Task: estimate the B3LYP-D4/C-PCM with 12 explicit outer waters result for aqueous [Ca(C2O4)(OH)(H2O)5]⁻ (pentagonal bipyramidal, singlet, ligand bound by 1 carboxyl O; ligand, in any protonation state: oxalate).
Answer: mean bond length from Ca to the ligand's carboxyl O 2.469 Å, mean bond length from Ca to hydroxide 2.277 Å, mean bond length from Ca to water 2.487 Å, number of hydrogen bonds donated to the outer waters 7 and number of hydrogen bonds accepted from the outer waters 8

Q: What does r2SCAN meta-GGA give for the Va_P–Te_P complex in GaP (in its lowest form at each charge) (remark: not checked against measurements)?
A: The lowest principal value of the elastic dipole (positive if it expands the crystal) (charge 0) is -8.3 eV, the middle principal value of the elastic dipole (positive if it expands the crystal) (charge 0) is -6.4 eV and the highest principal value of the elastic dipole (positive if it expands the crystal) (charge 0) is 7.8 eV.

Q: What does ωB97M-V//ωB97X-D3(BJ) give for the gas-phase dissociative ionization e⁻ + MnCp(CO)(SMe2) → MnCp(SMe2)⁺ + CO + 2 e⁻ (remark: not checked against measurements)?
A: The thermochemical threshold energy at 0 K is 5.81 eV.

Q: What does HSE06 hybrid DFT give for the H_i–Al_Ti complex in anatase (TiO2) (charge +1, spin 1/2, about Cs symmetry, nucleus: O with 1 Al at 1.92 Å and 2 Ti at 2.08 to 2.35 Å, with the most spin) (remark: a lower, rearranged state exists)?
A: The isotropic ¹⁷O hyperfine coupling a is -52.2 MHz, the axial ¹⁷O hyperfine coupling b (A∥ = a + 2b) is -130 MHz, the quadrupole coupling eQVzz/h of ¹⁷O is -14.2 MHz, the field-gradient asymmetry η is 0.25, the net spin on the atom (in its Voronoi cell) is 0.882 electrons and the net s spin on the atom (in its PAW sphere) is 0.013 electrons.